{"formula": "amorphous In-Ga-Zn oxide (In:Ga:Zn = 1:3:2)", "case": "Ga atom (neighbours O at 1.84, 1.84 and 1.84 Å; H at 1.64 Å; nearest metal Zn at 2.97 Å; 1.64 Å from the defect) at an O vacancy holding two H (charge 0; as two H on metals; the missing O was bonded to 2 In, 1 Ga and 1 Zn; nearest metals In at 1.6 Å, Ga at 1.8 Å, Zn at 2.7 Å, In at 3.3 Å and Ga at 3.8 Å)", "xc": "LAK ΔSCF on r2SCAN geometries", "remark": "not checked against measurements; a learned potential made the glass; the structure isn't a minimum in HSE06; includes a lasting rearrangement of the glass", "core-level Ga 2p binding-energy shift (relative to its element's mean in the defect-free film) [eV]": -0.14}
{"formula": "(Mg, Ti)-codoped AlN in the rocksalt structure (4.17% and 4.17% of cation sites, respectively)", "case": "σ = 0, single SQS configuration, Al44Mg2Ti2N48", "xc": "DFT (PBEsol)", "remark": "the same calculation in r2SCAN+rVV10 missed its lab check", "energy relative to the wurtzite phase [meV per formula unit]": 167.4}
{"formula": "a free-standing (0001) film of 5 cation layers cut from wurtzite (P63mc) AlN", "case": "bare, faces named by its polarization as cut", "xc": "r2SCAN+rVV10", "remark": "not checked against measurements; the film left that phase as it relaxed, and what it became depends on the search", "excess energy per surface area (mean of both faces, relative to the crystal) [J/m²]": 2.894, "energy relative to the bulk wurtzite (P63mc) phase [meV per cation]": 601.9, "vacuum level at the polarization's positive face minus that at its negative face [eV]": -0.04}
{"formula": "fifth transition state in the aqueous cleavage of the Si-N bond of Si(NH2)3-NHSi(CH3)3 (a cluster model of SiCN) by HF with H3O⁺", "case": "3 further explicit waters, etchant at 1 mol/L, its parts already together, associative path; at this point: H transfer", "xc": "ωB97M-V/SMD//B3LYP-D4", "Si-N Wiberg bond order (bond to the leaving group)": 0.50, "intrinsic atomic orbital charge on the central Si [e]": 1.77, "intrinsic atomic orbital charge on the leaving N [e]": -0.93}
{"formula": "In4AsP3", "sg": "P-43m", "case": "interstitial N, an ordered alloy", "xc": "r2SCAN+rVV10 with HSE06 band edges", "remark": "a lower state may be missing", "zero phonon line (electron capture at charge +1) [eV]": 0.78, "relaxation energy (electron capture at charge +1) [eV]": 0.26, "mean phonon energy (electron capture at charge +1) [meV]": 36, "lower bound on the Huang Rhys factor (electron capture at charge +1)": 7.1, "classical barrier to nonradiative capture (electron capture at charge +1) [eV]": 0.27, "emission width at 300 K (electron capture at charge +1) [eV]": 0.29}
{"formula": "gaseous Ca(OEt)2", "xc": "PBE0-D3(BJ)", "Ca-O distance (centre to ligand) [Å]": 2.025, "intrinsic atomic orbital charge on the central Ca [e]": 1.90, "Bader charge on the central Ca [e]": 1.63}
{"formula": "Σ77 (8-23)[11-2] symmetric tilt grain boundary in fcc Rh", "xc": "DFT (PBEsol)", "remark": "the same calculation in r2SCAN missed its lab check; a lower structure may exist; may depend on the cell's size", "grain boundary energy [J/m²]": 1.560}
{"formula": "tetragonal polymorph of ZrO2 (P42/nmc) with cerium replacing 6.25% of the host cations", "case": "σ = 0, single SQS configuration, Zr30Ce2O64", "xc": "r2SCAN+rVV10", "remark": "not checked against measurements", "mean optical permittivity": 5.23}
{"formula": "β-silicon nitride", "case": "magnesium-hydrogen pair (Mg_Si–H_i), charge -1, C1 symmetry, local vibrational mode: the 3rd highest of 3 found about its light atoms, mostly of atoms other than the defect's H, in a phonon gap", "xc": "HSE06 at r2SCAN's lattice", "remark": "its lab check passed, but had no case like this; further local modes may be missing; may lie within the host's longitudinal optical band", "harmonic wavenumber [cm-1]": 768}
{"formula": "amorphous Al2O3 surface with OH at an areal density of 7.2 nm⁻²", "case": "C atom (in a molecule with no bond to the surface; bonded to 3 H and Si; C-Si 1.86 Å; one of 2 alike) of intact adsorbed SiMe3Cl, areal coverage of 0.90 per square nanometer", "xc": "r2SCAN+rVV10", "remark": "one small patch, and a learned potential made the glass; the surface is metastable, as it has a lower form; at best metastable, as a reacted form is lower", "bond length C-H [Å]": 1.09, "height above the adsorbate-free surface's top heavy atom [Å]": 0.6}
{"formula": "isolated Si⁰–Au⁰ atom pair", "case": "lowest-energy state found, zero impact parameter, as a function of c.m. collision energy", "xc": "scalar-relativistic LDA", "remark": "not checked against measurements", "distance of closest approach (at 1 eV) [Å]": 1.668, "distance of closest approach (at 3 eV) [Å]": 1.609, "distance of closest approach (at 10 eV) [Å]": 1.475, "distance of closest approach (at 30 eV) [Å]": 1.287, "distance of closest approach (at 100 eV) [Å]": 1.044, "distance of closest approach (at 300 eV) [Å]": 0.814}
{"formula": "fluorine interstitial defect in amorphous In-Ga-Zn oxide of metal composition In:Ga:Zn = 1:2:1", "case": "fluoride site in the -1 state, F–cation distances 2.01 Å (Ga) and 2.40 Å (In), EF at the CB edge, ref. ½F2", "xc": "DFT (r2SCAN)", "remark": "a learned potential made the glass; not checked against measurements; one site in one model", "formation energy (charge -1) [eV]": -3.26}
{"formula": "Ni3Si", "sg": "Pm-3m", "case": "F migration by the interstitial mechanism", "xc": "RPBE + harmonic transition-state theory on rescaled r2SCAN geometries and vibrations", "remark": "not checked against measurements; most of the impurity would be trapped at vacancies, so a measured diffusivity would be lower", "log10 of the diffusivity in m²/s (100 °C)": -16.5, "log10 of the diffusivity in m²/s (400 °C)": -11.8, "log10 of the diffusivity in m²/s (800 °C)": -9.7, "activation energy of diffusion (Arrhenius slope at 400 °C) [eV]": 0.78, "log10 of the diffusion prefactor D0 in m²/s (400 °C)": -6.0}
{"formula": "reaction Al(CH3CH(CH2)CH3)2(N(CH3)2)* → Al(CH3CH(CH2)CH3)(N(CH3)2)* + CH3CH(CH2)CH3* on Al-terminated Al3Ti(110)", "xc": "rev-vdW-DF2", "Al-C distance in the transition state (breaking bond) [Å]": 2.10, "magnitude of the transition state's imaginary frequency (rigid slab) [cm-1]": 41, "net Bader charge on the adsorbate in the transition state [e]": -0.66, "zero-point correction to the forward barrier [eV]": 0.00}
{"formula": "amorphous InGaZnO4 (cooled at 3 K/ps)", "case": "O atom (bonded to 2 In, 1 Ga and 1 Zn; 3.91 Å from the defect) at an O vacancy holding one H (charge +1; as H on metal; the missing O was bonded to 2 Ga and 1 Zn; nearest metals Ga at 1.7 Å, Zn at 1.8 Å, Ga at 2.1 Å, Zn at 3.6 Å and In at 3.6 Å)", "xc": "HSE06 on r2SCAN geometries", "remark": "such values missed their lab check; a learned potential made the glass; includes a lasting rearrangement of the glass", "quadrupole coupling C_Q of ¹⁷O [MHz]": -2.50}
{"formula": "silicon-I", "case": "vacancy-hydrogen pair (V_Si–H_i), charge 0, spin 1/2, about Cs symmetry, nucleus: Si with 4 Si at 2.35 to 2.36 Å, 3.81 Å from the atom with the most spin, mean of 2 alike", "xc": "hybrid DFT (HSE06)", "remark": "the isotropic part lacks core polarization", "isotropic ²⁹Si hyperfine coupling a [MHz]": -29.3, "axial ²⁹Si hyperfine coupling b (A∥ = a + 2b) [MHz]": -4.81}
{"formula": "gas-phase reaction HfCl3(NEtMe) → HfCl3 + NEtMe", "xc": "CCSD(T)//PBE0-D3(BJ)", "remark": "not checked against measurements", "bond dissociation enthalpy at 298 K [kJ/mol]": 412.0}
{"formula": "face-centered cubic iridium", "case": "gallium-vacancy complex (GaIr–VIr), in the lowest-energy configuration along its migration path", "xc": "DFT (PBEsol)", "remark": "this method missed its lab check", "relaxation volume [Å³]": -4.9}
{"formula": "amorphous In-Ga-Zn oxide (In:Ga:Zn = 3:1:2)", "case": "O atom (bonded to 1 In and 3 Zn; 3.57 Å from the defect) at interstitial H (charge -1; as H on metal; nearest metals Zn at 1.8 Å, In at 1.8 Å, Ga at 2.3 Å, Zn at 2.6 Å and In at 3.5 Å)", "xc": "DFT (r2SCAN)", "remark": "such values missed their lab check; a learned potential made the glass; usually not the lowest form at this charge", "quadrupole coupling C_Q of ¹⁷O [MHz]": -3.78, "field-gradient asymmetry η": 0.46}
{"formula": "the gas-phase abstraction SiH3N(CH3)2 + CH3 → SiH3N(CH2)(CH3) + CH4", "xc": "ωB97M-V//ωB97X-D3(BJ)", "remark": "this method missed its lab check on activation energies", "activation enthalpy at 298 K (from separated reactants, doublet path) [kJ/mol]": 36.9}
{"formula": "(10-16) twin boundary in WC-type TaN", "xc": "DFT (r2SCAN)", "shortest N-N distance [Å]": 2.44, "shortest N-Ta distance [Å]": 2.06, "shortest Ta-Ta distance [Å]": 2.69}
{"formula": "bare Mo(110)", "case": "full inhibitor layer of diethyl disulfide (bound by Et2S2 → 2 C2H5S*), 1.54 nm² cell, 2.6 molecules per nm²", "xc": "r2SCAN+rVV10", "work function [eV]": 2.66}
{"formula": "gaseous SbFCl2", "case": "name: dichlorofluoroantimony", "xc": "B2GP-PLYP-D3(BJ)//ωB97X-D3(BJ)", "remark": "not checked against measurements", "vertical ionization energy [eV]": 10.98, "adiabatic ionization energy [eV]": 10.70, "vertical electron affinity [eV]": 0.31, "adiabatic electron affinity [eV]": 1.71, "anion vertical detachment energy [eV]": 3.47}
{"formula": "wurtzite GaN with Sc on 33.3% of the cation sites", "case": "(0001) film at +3% biaxial strain, one quasi-random Ga32Sc16N48 cell, single domain", "xc": "r2SCAN+rVV10", "remark": "this method missed its lab check", "piezoelectric constant d33,f of a clamped film (along its normal) [pm/V]": 16.32}